DFT results

SevenNet-0 (machine-learned potential) predicts that Mg2La3In (P4/mmm) has a minimum optical phonon frequency ω_min at the Γ point (imaginary modes negative) of 46.07 cm⁻¹.

BEEF-vdW gives RbScO2 (P63/mmc) (at 3 GPa) a minimum optical phonon frequency ω_min at the Γ point (imaginary modes negative) of 70.11 cm⁻¹.

PET-OMAD-S (machine-learned potential) gives Ba2ZnWO6 (Fm-3m) (+2.4% biaxial strain in the (110) plane) a minimum optical phonon frequency ω_min at the Γ point (imaginary modes negative) of 86.91 cm⁻¹.

HSE predicts that orthorhombic BiInO3 (Pna21) has a minimum optical phonon frequency ω_min at the Γ point (imaginary modes negative) of 37.40 cm⁻¹.

GGA-PBEsol gives orthorhombic BaCuLaSe3 (Cmcm) a minimum optical phonon frequency ω_min at the Γ point (imaginary modes negative) of 42.41 cm⁻¹, a ⟨ε∞⟩ of 7.654 and a n_avg (long-wavelength limit, mean over directions) of 2.767.

MACE-MPA-0 (machine-learned potential) predicts that tetragonal Hf5Ni (P4/mmm) has a minimum optical phonon frequency ω_min at the Γ point (imaginary modes negative) of 47.03 cm⁻¹.

GGA-PBEsol predicts that monoclinic As4Ge2K3Rb (Cm) (uniaxial [100] strain of -1%) has a minimum optical phonon frequency ω_min at the Γ point (imaginary modes negative) of 55.94 cm⁻¹.

GGA-PBEsol predicts that Sn6SSe4Te (P3m1) has a minimum optical phonon frequency ω_min at the Γ point (imaginary modes negative) of 27.91 cm⁻¹.

HSE gives WCoIr (Imm2) (remark: doubtful: it relaxed to a cell whose proportions differ from the given one's by over 8%) a minimum optical phonon frequency ω_min at the Γ point (imaginary modes negative) of 124.5 cm⁻¹.

PET-MAD-S 1.6+D3(BJ) (machine-learned potential) predicts that ScHBrI (P63mc) (on the lattice of YHBrI) has a minimum optical phonon frequency ω_min at the Γ point (imaginary modes negative) of 14.54 cm⁻¹.

HSE predicts that cubic AlSc2Ti (Fm-3m) (remark: doubtful) has a minimum optical phonon frequency ω_min at the Γ point (imaginary modes negative) of 184.6 cm⁻¹.

HSE06+D3 gives tetragonal CHN (I4mm) (at 4.5 GPa) a minimum optical phonon frequency ω_min at the Γ point (imaginary modes negative) of 289.3 cm⁻¹.